Task: estimate the r2SCAN result for V2WRu (Fm-3m).
Answer: interband ε2 (3 eV) 29 and interband ε2 (5 eV) 15

Task: estimate the r2SCAN result for NiAu5Zn6 (Immm).
Answer: interband ε2 (0.5 eV) 69, interband ε2 (0.75 eV) 28, interband ε2 (1 eV) 13, interband ε2 (1.25 eV) 8.6, interband ε2 (1.5 eV) 8.1 and interband ε2 (2 eV) 9.9

Q: What does r2SCAN give for V2ZnC (R3m)?
A: The interband ε2 (0.5 eV) is 72, the interband ε2 (0.75 eV) is 46, the interband ε2 (1 eV) is 34, the interband ε2 (1.25 eV) is 30, the interband ε2 (1.5 eV) is 24 and the interband ε2 (2 eV) is 19.

Q: What does r2SCAN give for SrIrAs (I41md)?
A: The interband ε2 (0.5 eV) is 56, the interband ε2 (0.75 eV) is 39, the interband ε2 (1 eV) is 26, the interband ε2 (1.25 eV) is 28, the interband ε2 (1.5 eV) is 19 and the interband ε2 (2 eV) is 14.

Task: estimate the r2SCAN result for Pd5AuP (P4/mmm).
Answer: interband ε2 (0.5 eV) 50, interband ε2 (0.75 eV) 45, interband ε2 (1 eV) 32, interband ε2 (1.25 eV) 25, interband ε2 (1.5 eV) 22 and interband ε2 (2 eV) 17

Q: What does r2SCAN give for GaAlBi (P21/m)?
A: The interband ε2 (3 eV) is 16 and the interband ε2 (5 eV) is 4.7.

Q: What does r2SCAN give for PdRuO4 (Cmmm)?
A: The interband ε2 (0.5 eV) is 5.6, the interband ε2 (0.75 eV) is 7.6, the interband ε2 (1 eV) is 16, the interband ε2 (1.25 eV) is 12, the interband ε2 (1.5 eV) is 14 and the interband ε2 (2 eV) is 12.

Q: What does r2SCAN give for Ti4SnC2S (P-6m2)?
A: The interband ε2 (3 eV) is 12 and the interband ε2 (5 eV) is 12.

Q: What does r2SCAN give for SrNiIrB2 (I-4m2)?
A: The interband ε2 (0.5 eV) is 24, the interband ε2 (0.75 eV) is 27, the interband ε2 (1 eV) is 18, the interband ε2 (1.25 eV) is 14, the interband ε2 (1.5 eV) is 15 and the interband ε2 (2 eV) is 15.

Q: What does r2SCAN+rVV10 give for Ag3SnTe3 (R-3)?
A: The interband ε2 (0.5 eV) is 35, the interband ε2 (0.75 eV) is 20, the interband ε2 (1 eV) is 11, the interband ε2 (1.25 eV) is 9.0, the interband ε2 (1.5 eV) is 7.3 and the interband ε2 (2 eV) is 15.

Q: What does r2SCAN give for KNa3Zn2Ge2 (Pm)?
A: The interband ε2 (3 eV) is 15 and the interband ε2 (5 eV) is 4.6.

Q: What does r2SCAN give for Y4InN3 (P63/mmc)?
A: The interband ε2 (3 eV) is 5.0 and the interband ε2 (5 eV) is 5.9.

Q: What does r2SCAN give for Y4ScRu5 (P4/mmm)?
A: The interband ε2 (3 eV) is 9.4 and the interband ε2 (5 eV) is 11.

Task: estimate the r2SCAN result for HfNbMn2 (I4/mmm).
Answer: interband ε2 (0.5 eV) 37, interband ε2 (0.75 eV) 38, interband ε2 (1 eV) 27, interband ε2 (1.25 eV) 27, interband ε2 (1.5 eV) 29 and interband ε2 (2 eV) 39

Task: estimate the r2SCAN result for NiPt5 (P4/mmm).
Answer: interband ε2 (0.5 eV) 110, interband ε2 (0.75 eV) 67, interband ε2 (1 eV) 43, interband ε2 (1.25 eV) 35, interband ε2 (1.5 eV) 30 and interband ε2 (2 eV) 22

Q: What does r2SCAN give for SrCu2P4 (I4/mmm)?
A: The interband ε2 (3 eV) is 9.3 and the interband ε2 (5 eV) is 8.5.

Task: estimate the r2SCAN result for Y5Ir4Pd (P4/mmm).
Answer: interband ε2 (0.5 eV) 86, interband ε2 (0.75 eV) 67, interband ε2 (1 eV) 43, interband ε2 (1.25 eV) 28, interband ε2 (1.5 eV) 19 and interband ε2 (2 eV) 9.4

Task: estimate the r2SCAN result for ScAg3 (Pmmn).
Answer: interband ε2 (0.5 eV) 73, interband ε2 (0.75 eV) 37, interband ε2 (1 eV) 23, interband ε2 (1.25 eV) 18, interband ε2 (1.5 eV) 14 and interband ε2 (2 eV) 14

Q: What does r2SCAN give for HfPd4Zn2Sn (P4/mmm)?
A: The interband ε2 (3 eV) is 14 and the interband ε2 (5 eV) is 7.4.

Task: estimate the r2SCAN result for Nb2VRu5 (Pbam).
Answer: interband ε2 (3 eV) 36 and interband ε2 (5 eV) 13

Q: What does r2SCAN give for La3Au3Zn8 (C2/m)?
A: The interband ε2 (0.5 eV) is 94, the interband ε2 (0.75 eV) is 60, the interband ε2 (1 eV) is 46, the interband ε2 (1.25 eV) is 34, the interband ε2 (1.5 eV) is 27 and the interband ε2 (2 eV) is 21.

Task: estimate the r2SCAN result for Sc4AgAuGa2 (R-3m).
Answer: interband ε2 (3 eV) 11 and interband ε2 (5 eV) 8.0

Task: estimate the r2SCAN result for YTiFe4 (F-43m).
Answer: interband ε2 (3 eV) 15 and interband ε2 (5 eV) 6.6

Task: estimate the r2SCAN result for Nb12InGa3 (Pmmm).
Answer: interband ε2 (3 eV) 23 and interband ε2 (5 eV) 10